According to mBEEF, a (110) surface slab of IrSr₂ (thickness ≈ 8 Å, Co substituted for the outermost Ir) has a density of electronic states g(E) within roughly 0.2 eV on either side of the Fermi level of 0.807 states/eV per atom, a spin polarization near E_F of -35.14 % and a max. atomic spin moment m_s of 1.875 μ_B.
At the HISS level, a (010)-oriented surface of GaRhY [No. 62] (6.4 Å thin film) shows a density of electronic states g(E) within roughly 0.2 eV on either side of the Fermi level of 0.318 states/eV per atom.
According to DFT (r2SCAN), a (001)-oriented surface of AuBaGe₂ [No. 63] (6.7 Å thin film) has an average nearest-neighbor distance ⟨d_NN⟩ of 2.771 angstrom, a z_max − z_min of the slab's atomic positions of 4.815 angstrom and a shortest nearest-neighbor distance of 2.482 angstrom.
According to DFT (PBEsol), Ti₂Si [No. 194] has an average volume per atom of 14.6 Å³ per atom.
According to DFT (r2SCAN), a (110)-oriented surface of HfScN₂ [No. 123] (9.0 Å thin film) has a density of electronic states g(E) within roughly 0.2 eV on either side of the Fermi level of 0.184 states/eV per atom.
According to hybrid DFT (HSE06), a neutral vacant Al site (next to 6 Al, 3 Ta and 3 W) in AlWTa₂C₂ [No. 156] (48-atom supercell, elemental reference states) (remark: doubtful: it includes the strain energy of another functional's geometry) has a ΔE_f of 1.95 eV.
According to optB88-vdW, Pt replacing Pd in Heusler InPd₂Sc [No. 225] (1 in every 16 substituted) has a density of electronic states g(E) within roughly 0.4 eV on either side of the Fermi level of 0.537 states/eV per atom.
At the DFT (LDA) level, the (110) surface of NiSn6Bi [C2/m] (3.4 Å film) (remark: doubtful) shows an electron work function of 4.80 eV.